Simulation summary

DD-RSH-CAM predicts that La on Hf's site in HfO2 (space group P42/nmc) has a displacement of the La atom from the lattice site (charge +1) of 0.09 Å.